optB86b-vdW on r²SCAN geometries run on cobalt disilicide [Fm-3m, cubic], Ta incorporated on the Co sublattice (Ta_Co), rich limits from the elemental reference phases or the onset of spontaneous vacancy formation, neglecting secondary compound phases (remark: not checked against measurements) finished: dissolution energy of Ta from bulk Ta (Co-rich) = 3.01 eV, dissolution energy of Ta from bulk Ta (Si-rich) = 1.66 eV
transition-state theory on rev-vdW-DF2//r²SCAN+rVV10 run on Pt (111), bare, reaction EtOH → C2H5O* + H* (by C-H scission; EtOH = ethanol), 1.07 nm² slab cell, gas phase at 10 Pa (remark: this method missed its lab check on sticking probabilities; its electronic state is in doubt) finished: Arrhenius activation energy of the reaction from the adsorbed state at 250 °C = 0.46 eV, log10 k_fwd (k_fwd in s⁻¹, adsorbed reactant) at 250 °C = 8.8, log10 of the rate constant of the reverse reaction in s⁻¹ at 250 °C = 4.9, log10 of the reaction probability per surface collision at 250 °C = -2.3